First-principles data

HSE06 predicts that an O vacancy with added 2 H near the interface of SiO2 on 4H-SiC(11-20) (0.6 Å into the amorphous SiO2 from interface 1) (remark: one site in one model; the passivant doesn't stay bonded at the defect; the defect moves or rebonds away from this site; not checked against measurements) has a binding energy (positive if bound) relative to 2 separate atoms of interstitial H 2.1 Å into the amorphous SiO2 (Fermi level at the VBM of 4H-SiC) of 0.52 eV.